Computed values

Formula, System, Functional, Bond length from Zr to Br [Å], Shortest bond length from Zr to hydroxide [Å], Longest bond length from Zr to hydroxide [Å], Bond length from Zr to water [Å]
aqueous-phase [ZrBr(OH)3(H2O)2], "distorted octahedral, S = 0", B3LYP-D4/C-PCM with no outer waters, 2.758, 1.977, 2.001, 2.345